Simulation summary

## acetylacetonate ligand transfer to the Al/Co-terminated CoAl(110) surface (Al(C2H5)(acac)* → Al(C2H5)* + acac*), acac: acetylacetonate
harmonic transition-state theory on RPBE//rev-vdW-DF2 results
remark: the saddle has no imaginary mode on a rigid slab; DFT didn't follow the whole path
common logarithm of the rate constant of the back reaction in s⁻¹ per site, at 300 °C and unit coverages: 8.5